## free-standing (011) slab of polar orthorhombic (Pca21) HfO2 with 8 cation layers, polar c direction, ε∥ = +3% (biaxial), both faces bare, their signs taken from the polarization as cut
one-shot HSE06 on r²SCAN+rVV10 orbitals and geometries results
remark: not checked against measurements; the film left that phase as it relaxed, and what it became depends on the search
(E_slab − N·E_bulk)/(2A), with E_bulk at the same strain as the slab: 1.335 J m⁻²
formation energy from unstrained monoclinic (P21/c) bulk: 542.5 meV per cation